Calculated properties

1. aqueous [Hf(C4H3O5)(OH)3]²⁻ ion, distorted octahedral, singlet, ligand bound by 1 alcohol O and 2 carboxyl O; ligand, in any protonation state: L-malate: B3LYP-D4/C-PCM with no outer waters max. harmonic vib. freq. 3849 cm^-1
2. [Bi(H3SiO4)(OH)(H2O)5]⁺ in aqueous solution, distorted pentagonal bipyramidal, singlet, ligand bound by 1 O, protonated at O ×3; ligand, in any protonation state: silicate: B3LYP-D4/C-PCM with no outer waters max. harmonic vib. freq. 3840 cm^-1